Sr3B2N4 (P212121, orthorhombic); DFT (r2SCAN); formation energy: -1.29 eV/atom
Sc8CTe3S3 (R-3m, rhombohedral); DFT (r2SCAN); formation energy: -1.46 eV/atom